Within r2SCAN+rVV10, TaOBr2 (C2/m, monoclinic) is found to have a monolayer electron affinity χ of 4.47 eV, a layer thickness between outermost atomic planes of 4.23 Å, a bulk layer spacing d of 6.77 Å and a shortest distance between atoms in adjacent layers of 3.70 Å.
The B_Si–V_Ge center in zincblende SiGe (ordered alloy structure) was studied in HSE06 hybrid DFT (remark: B_Si–v_Ge(-2) can rearrange into a lower defect; shallow levels aren't counted), where its lowest charge at which the defect is stable equals -2 e.
Within PBE0, F on O's site next to Sn on Ga's site in InGaZnO4 (P2/m) (an ordered alloy) is found to have an E_bind for F_O^{+} + Sn_Ga^{+} → (F_O-Sn_Ga)^{2+} (energy released on pairing) of -0.81 eV.
The La_Hf–Sr_Hf center in ZrHfO4 (Pc, monoclinic) (ordered alloy structure) was studied in HSE06 hybrid DFT, where its E_bind for La_Hf^{0} + Sr_Hf^{0} → (La_Hf-Sr_Hf)^{0} (energy released on pairing) equals 0.21 eV and its E_bind for La_Hf^{-} + Sr_Hf^{2-} → (La_Hf-Sr_Hf)^{3-} (energy released on pairing) equals -0.43 eV.
A V_Ca center in Al2CaBa2P4 (C2/m, monoclinic) was studied in r2SCAN+rVV10 with HSE06 band edges (remark: further charges may be stable), where its zero-phonon line for electron capture in charge state +2 equals 0.55 eV, its lattice reorganization energy λ (e⁻ capture, initial q = +2) equals 0.77 eV, its average phonon energy ⟨ħω⟩ for electron trapping at a defect of charge +2 equals 12 meV, its lower bound on the electron–phonon coupling strength (Huang–Rhys S) for electron capture at defect charge +2 equals 63.8 and its classical activation energy for non-radiative electron capture by a centre of charge +2 equals 0.02 eV.
Within HSE06 hybrid DFT, Cu on Zn's site next to Li on Zn's site in wurtzite ZnO (P63mc) is found to have an acceptor ionization energy (0/−) of 0.70 eV and a (0/−) thermodynamic transition level below the conduction band edge of 1.83 eV.
Zr on Lu's site in Lu2Mo3O12 (Pbcn) (in the growth that favours it most) was studied in r2SCAN with HSE06 band edges (remark: further charges may be stable), where its defect formation energy with E_F halfway between the VBM and CBM equals -0.62 eV.
Within r2SCAN meta-GGA, a neutral V_U center in Co3U2Si (P63/mmc, hexagonal) (under uranium-rich conditions) is found to have an unrelaxed defect formation energy of 3.20 eV and a ΔM_net of 5.3 μB.
A N_O center in SrBa2SeO6 (Fm-3m, cubic) was studied in HSE06 hybrid DFT, where its (2+/0) thermodynamic transition level above the valence band edge equals 1.58 eV, its (2+/0) thermodynamic transition level below the conduction band edge equals 2.98 eV, its acceptor ionization energy (0/−) equals 2.25 eV and its (0/−) thermodynamic transition level below the conduction band edge equals 2.32 eV.
Within CCSD(T) embedded in RPA+, N migration by the vacancy mechanism in ZrSiO4 (zircon-type, on O's site, paired with a vacancy of O, charge +1) (remark: In r2SCAN a form with the empty site further from the guest, or the host further rearranged, lies up to 0.5 eV below the lowest compact form; The r2SCAN search in 96 sites also met a path whose top is at only about 1.8 eV; this method missed its lab check) is found to have an activation energy for migration along [1 0 0] of 2.22 eV.
A Sb_Sn center in wurtz-stannite SnCdLi2S4 (growth conditions most conducive to defect formation) was studied in r2SCAN with HSE06 band edges, where its defect formation energy with E_F halfway between the VBM and CBM equals 0.29 eV.
O vacancy in La3YO6 (Ia-3) was studied in DD-RSH-CAM (remark: further charges may be stable), where its ZPL energy for hole capture by the +1 charge state equals 3.82 eV, its Franck-Condon shift d_FC for capture of a hole by a center of charge +1 equals 0.85 eV, its mean phonon energy ħω for hole capture at q = +1 equals 52 meV, its lower bound to the Huang-Rhys S factor for hole capture at a centre in charge state +1 equals 16.2, its classical activation energy for non-radiative capture of a hole by the defect with charge +1 equals 2.59 eV and its emission maximum assuming radiative hole capture by a center of charge +1 equals 2.97 eV.